formula	space group	case	functional	remark	result	observed
Ca2Pt2Ag	#71	-	r2SCAN	-	energy of formation -0.82 eV per atom	-
wurtzite-derived Zn2PN3	-	gap: HSE06, wavelength: 589, thickness: 500	r²SCAN with independent particles and HSE06's gap, at long wavelengths	-	long-wave refractive index by independent particles 2.14; long-wave birefringence by independent particles 0.008	-
ZrTeS	#164	temperature: 300	Boltzmann equation in r²SCAN+rVV10	without scattering by electrons; metallic, and in good metals electrons carry most of the heat; the lattice part leaves out scattering by electrons, so may be too high	mean lattice thermal conductivity at 300 K by the Boltzmann equation in r2SCAN 7.47 W/(m K); lattice thermal conductivity in its worst direction at 300 K by the Boltzmann equation in r2SCAN 0.99 W/(m K); ratio of the lattice thermal conductivity in r2SCAN with dispersion forces at 300 K in the best direction to that in the worst 10.8	-
GaSiO3	#1	-	HSE06	-	calculated least direct gap 4.82 eV; density 3.55 g/cm³; energy above competing phases 88 meV/atom	-
Sc3TiO6	R-3	(12-32) surface	r2SCAN	-	surface energy 1.46 J/m²	-
reidite (ZrSiO4)	I41/a	-	Boltzmann equation in r²SCAN	-	share of the lattice thermal conductivity that is tunnelling between modes at 300 K by the Boltzmann equation in r2SCAN 2.03 %; ratio of the best direction's lattice thermal conductivity to the worst's at 300 K by the Boltzmann equation in r2SCAN 1.50; lattice thermal conductivity in r2SCAN at 300 K in the worst direction 12.1 W/(m K); mean width of the phonons, as a share of their frequency, at 300 K by the Boltzmann equation in r2SCAN 0.84 %; mean lattice thermal conductivity at 300 K by the Boltzmann equation in r2SCAN 16.21 W/(m K)	ZrSiO4 (zircon, I41/amd): thermal conductivity = 6.1 W/(m K) (ceramic)
Ga4SnSb2Se	I-42m	temperature: 300, grain: 1	Boltzmann equation in r²SCAN+rVV10	-	mean lattice thermal conductivity at 300 K by the Boltzmann equation in r2SCAN 11.02 W/(m K); lattice thermal conductivity in its worst direction at 300 K by the Boltzmann equation in r2SCAN 9.66 W/(m K); ratio of the best direction's lattice thermal conductivity to the worst's at 300 K by the Boltzmann equation in r2SCAN 1.21; mean width of the phonons, as a share of their frequency, at 300 K by the Boltzmann equation in r2SCAN 0.77 %; share of the lattice thermal conductivity that is tunnelling between modes at 300 K by the Boltzmann equation in r2SCAN 0.87 %; mean lattice thermal conductivity in grains of 1 nm at 300 K by the Boltzmann equation in r2SCAN 0.461 W/(m K)	-
Cd2ZnSe3	#9	-	r²SCAN+rVV10	-	net moment 0.00 μB per atom	-